{"compound": "F_i in a-In-Zn-O (In:Zn = 1:3)", "system": "site where it relaxes to a fluoride ion in charge state -1, F coordinated to two Zn atoms at 2.03 and 2.05 Å, EF at the CBM, relative to ½F2", "method": "HISS", "remark": "a learned potential made the glass; not checked against measurements; one site in one model", "formation energy (charge -1) [eV]": -3.54}
{"compound": "Al(N(CH3)2)Cl adsorbed on Al/Cu-terminated θ-CuAl2(101)", "method": "optB88-vdW//rev-vdW-DF2", "remark": "the same calculation in rev-vdW-DF2 missed its lab check", "formation energy (against Al(s), CH4(g), NH3(g), HCl(g) and H2(g)) [eV]": -1.19}
{"compound": "amorphous indium tin zinc oxide (In:Sn:Zn = 1:1:1 in atomic ratio) with interstitial hydrogen", "system": "mean over 4 sites with 1 In + 1 Sn + 1 Zn around the hydroxyl's O, Fermi level at the conduction band minimum, against ½H2", "method": "HSE", "remark": "a learned potential made the glass; not checked against measurements", "formation energy (charge +1) [eV]": -1.07}
{"compound": "cyclo-C(CH)CHCHCHCH adsorbed on Ir(100)", "method": "r²SCAN+rVV10//rev-vdW-DF2", "remark": "the same calculation in rev-vdW-DF2 missed its lab check", "formation energy (against CH4(g) and H2(g)) [eV]": 4.78}